Calculated properties

DD-RSH-CAM predicts that Cu on In's site in zinc-blende InSb (F-43m) (remark: a further charge may be stable; a charge may not be stable; this method missed its lab check) has a lower limit of the stable charge states of -2 e.